Computed values

rhombohedral BSe in R-3m, no. 166, +0.8% (0001) biaxial strain by r²SCAN+D3(BJ) (remark: doubtful: the cell may not be fully relaxed) -> ε_zz (z normal to the (0001) plane) 0.258 %
ZrTi7N4 in Imm2 by LDA (remark: doubtful: it includes the strain energy of another functional's geometry) -> enthalpy of formation -1.59 eV/atom
monoclinic Pd2AuSn2 in C2/m, no. 12 by HSE12s -> V/N 19.6 Å^3/atom
rhombohedral MgPb2ZnTe4 in R3m, no. 160 by r²SCAN+rVV10+SOC -> enthalpy of formation -0.43 eV/atom
Mg2In2Se3Te2 in P-3m1 by HSE06+D3(BJ) -> theoretical E_g 1.89 eV
IrAg2CuAl4 in P3m1, -0.8% uniaxial strain along [11-20] by OFR2 -> electronic density of states near the Fermi level (within about 0.2 eV) 0.232 states/eV per atom
trigonal In2Al2N3P in P3m1, no. 156 by SevenNet-l3i5 (machine-learned potential) -> enthalpy of formation -0.46 eV/atom
γ-Ge3N4 in Fd-3m, no. 227 by HISS -> theoretical smallest direct gap 4.106 eV
Mo3PtGeSi3 in P4mm, on the lattice of Ru3PtGeSi3 by r2SCAN -> mean NN distance 2.549 Å, mean distance between the molybdenum site and the 14 closest atoms 2.743 Å
rhombohedral BaReF6 in R-3, no. 148 by DD-RSH-CAM -> theoretical E_g 8.98 eV
trigonal Pd2AuInSn in P3m1, no. 156 by optB88-vdW -> electronic density of states near the Fermi level (within about 0.2 eV) 0.447 states/eV per atom
In4Al3P6Bi in Cm by PET-MAD-S 1.6 (machine-learned potential) -> lowest q = 0 optical phonon frequency ν_opt (minus sign if imaginary) 41.15 cm⁻¹
Ba3CaSe4 in P4/mmm by PET-OMat-S (machine-learned potential) -> bulk modulus B_0 37 GPa
PtAu4 in I4/m, +0.75% biaxial strain in the (100) plane by r2SCAN (remark: without LO-TO splitting) -> highest optical phonon frequency at Γ 136 cm⁻¹
tetragonal Sc2PdCu2 in I4/mmm, no. 139 by PBEsol -> bulk modulus B_0 119 GPa
monoclinic Ba2CaO3 in C2/c, no. 15, +3.6% shear deformation between [001] and [010] by DD-r²SCANH -> theoretical smallest direct gap 5.700 eV